Simulation summary

Q: What does PBEsol on rescaled r2SCAN geometries give for cleavage through a sheet of interstitial H in the (111) plane of Si (Fd-3m) (15.61 H per nm² or 2 per primitive cell of the plane, neutral cell, cut between atomic planes 2.36 Å apart) (remark: not checked against measurements; the guests by themselves already part the crystal)?
A: The change in relaxed work of separation per H atom (bulk-to-surface segregation energy, negative if embrittling) is -1.30 eV, the change in relaxed work of separation ΔW_sep/W_sep,0 relative to the pure crystal is -99.6 % and the energy per unit cross-sectional area to cleave into two relaxed surfaces is 0.013 J/m².